Computed values

We ran HSEsol on K2CuIrH6 [P-3m1, trigonal] and found that its calculated minimum vertical band gap is 3.154 eV.

We ran r2SCAN on InGa2Al3P6 [C2, monoclinic] and found that its calculated minimum vertical band gap is 2.047 eV.

We ran r2SCAN+D3(BJ) on CaBi2S4 [R-3m] and found that its calculated minimum vertical band gap is 1.564 eV.

We ran HSE06 on ZnIn2SnSb4 [I-42m] and found that its calculated minimum vertical band gap is 0.313 eV.

When GaAl4N5 [I-4] is calculated with rev-vdW-DF2, the calculated minimum vertical band gap is 3.715 eV.

We ran revTPSS on a two-dimensional structure of SiAsS [P-1, triclinic] (1L) and found that its calculated minimum vertical band gap is 2.378 eV.

When a (001) thin film of SrS (~15 Å thick) is calculated with HSEsol, the calculated minimum vertical band gap is 3.312 eV.

We ran r2SCAN on the Pb2SnS2Te (11-20) surface [P-3m1, trigonal] (8.5 Å thick layer) and found that its calculated minimum vertical band gap is 1.458 eV.

When the (100) surface of Mg2CdZn2Te5 [I-4m2] (4.4 Å film) is calculated with HSE06, the calculated minimum vertical band gap is 3.016 eV.

When the ScInZnSe3 (010) surface [P21/m, monoclinic] (3.9 Å thick layer) is calculated with HSE06, the calculated minimum vertical band gap is 2.834 eV.

When the BeCdSe2 (100) surface [Pmn21, orthorhombic] (5.8 Å thick layer) is calculated with HISS, the calculated minimum vertical band gap is 3.442 eV.

When the Y3CuO6 (110) surface [P-1, triclinic] (5.8 Å thick layer) is calculated with HISS, the calculated minimum vertical band gap is 3.224 eV.

We ran LDA on LaAgSeTe [R-3m] and found that its calculated minimum vertical band gap is 1.346 eV.

When MgPdF6 [R-3, rhombohedral] is calculated with r2SCAN+D3(BJ)-ATM, the calculated minimum vertical band gap is 2.474 eV.

When the MgZn2Te3 (100) surface [I-4m2, tetragonal] (10.9 Å thick layer) is calculated with HSE06, the calculated minimum vertical band gap is 2.699 eV.

When SnHg3S4 [I-42m, tetragonal] is calculated with HSE06, the calculated minimum vertical band gap is 1.849 eV and the hole conductivity effective mass (directional harmonic mean) is 0.912 m0.